compound  symmetry  system  functional  minimum optical phonon frequency ω_min at the Γ point (imaginary modes negative) [cm-1]
hafnium tin sulfide (Hf₂SnS₆)  P-3m1  at 1 gigapascals  rVV10  23.07
GeBi₂Te₄  R-3m  -  LDA  33.61
In2BP2Sb  P3m1  -  GGA-PBEsol  16.37
BiInSb2Te6  Imm2  -  GGA-PBEsol  24.00